Calculated properties

- amorphous SiO2 with 4.1×10¹⁴ OH/cm², reaction C7H18NO2Si* + H* → C3H9N + C4H10O2Si* at a full inhibitor layer of (3-aminopropyl)triethoxysilane (bound by APTES + H* → SiC7H18NO2* + C2H6O; 1.4 per nm²), 1.45 nm² surface unit cell: HSE06-D3(BJ)//r2SCAN+rVV10 (remark: r2SCAN+rVV10 missed its lab check on layers' densities and losses; a higher saddle may lie on the way; one patch of a glass that a learned potential made; the saddle covers only part of the step; the slab has a lower form) energy barrier 2.63 eV